Calculated properties

When WTeCl9 (#2) is calculated with r²SCAN+U+rVV10 shifted to the HSE06 gap, the RI at 589 nm (vibration direction 42° from b) is 2.35, the RI at 589 nm (vibration direction 49° from b) is 2.46 and the n(589 nm) at 29° from the a axis is 2.52.

When W2MoSe2S4 (#156) is calculated with r²SCAN+rVV10 shifted to the HSE06 gap, the refractive index perpendicular to the c axis at 589 nm is 4.63 and the refractive index n in the crystallographic c direction at λ = 589 nm is 3.11.